{"compound": "Co3Ni3C", "space_group": "P-3m1", "system": "double counting: fixed, bands: r2scan, kelvin: 600", "method": "r²SCAN+DMFT at 600 K with a fixed double counting", "magnetic ions' share of the states at the poorer edge of the gap by DMFT, taken as 0 if there is no gap or a wide band sets it [%]": 0.00}
{"compound": "Ni2Pt7", "space_group": "P-31m", "method": "PBEsol+DMFT at 600 K with a fixed double counting", "magnetic ions' share of the states at the poorer edge of the gap by DMFT, taken as 0 if there is no gap or a wide band sets it [%]": 0.00}
{"compound": "TiFeGe", "space_group": "P-62m", "system": "j: 0.6, double counting: fixed, bands: r2scan, kelvin: 600", "method": "r²SCAN+DMFT at 600 K with J = 0.6 eV and a fixed double counting", "magnetic ions' share of the states at the poorer edge of the gap by DMFT, taken as 0 if there is no gap or a wide band sets it [%]": 0.00}
{"compound": "InNb2O6", "space_group": "C2/m", "method": "r²SCAN+DMFT at 600 K", "magnetic ions' share of the states at the poorer edge of the gap by DMFT, taken as 0 if there is no gap or a wide band sets it [%]": 0.00}
{"compound": "VCo3Pd2", "space_group": "P-62m", "system": "double counting: fixed, bands: pbesol, kelvin: 600", "method": "PBEsol+DMFT at 600 K with a fixed double counting", "magnetic ions' share of the states at the poorer edge of the gap by DMFT, taken as 0 if there is no gap or a wide band sets it [%]": 0.00}
{"compound": "ordered Li2SrFeAlAs2.75P0.25", "space_group": "Cmm2", "system": "double counting: fixed, bands: r2scan, kelvin: 600", "method": "r²SCAN+DMFT at 600 K with a fixed double counting", "magnetic ions' share of the states at the poorer edge of the gap by DMFT, taken as 0 if there is no gap or a wide band sets it [%]": 0.00}
{"compound": "TiFeSi", "space_group": "Pnma", "system": "double counting: fixed, bands: pbesol, kelvin: 600", "method": "PBEsol+DMFT at 600 K with a fixed double counting", "magnetic ions' share of the states at the poorer edge of the gap by DMFT, taken as 0 if there is no gap or a wide band sets it [%]": 0.00}
{"compound": "VO2", "space_group": "P42/m", "system": "u: 7.5, double counting: following, kelvin: 600", "method": "PBEsol+DMFT at 600 K with U = 7.5 eV", "magnetic ions' share of the states at the poorer edge of the gap by DMFT, taken as 0 if there is no gap or a wide band sets it [%]": 87}
{"compound": "CoNi3Si8", "space_group": "Pm-3m", "method": "PBEsol+DMFT at 600 K with a fixed double counting", "magnetic ions' share of the states at the poorer edge of the gap by DMFT, taken as 0 if there is no gap or a wide band sets it [%]": 0.00}
{"compound": "CrS", "space_group": "P42/mmc", "system": "double counting: following, kelvin: 600", "method": "PBEsol+DMFT at 600 K", "magnetic ions' share of the states at the poorer edge of the gap by DMFT, taken as 0 if there is no gap or a wide band sets it [%]": 54}
{"compound": "CaMg8Tc(CN2)10", "space_group": "P-3m1", "system": "double counting: fixed, bands: pbesol, kelvin: 600", "method": "PBEsol+DMFT at 600 K with a fixed double counting", "magnetic ions' share of the states at the poorer edge of the gap by DMFT, taken as 0 if there is no gap or a wide band sets it [%]": 0.00}
{"compound": "Ti2MoFe4Sn", "space_group": "P4/mmm", "system": "double counting: fixed, bands: pbesol, kelvin: 600", "method": "PBEsol+DMFT at 600 K with a fixed double counting", "magnetic ions' share of the states at the poorer edge of the gap by DMFT, taken as 0 if there is no gap or a wide band sets it [%]": 0.00}